Simulation summary

[PBEsol] BaSrGa3Al [P3m1]: ΔEf = -0.42 eV atom⁻¹
[PBEsol] iron [Fm-3m], (001) surface plane, 15.4 Å thick film (remark: doubtful): mean NN distance = 2.374 Å, vertical distance between the film's topmost and bottommost nuclei = 13.53 Å, minimum distance between any two atoms = 2.340 Å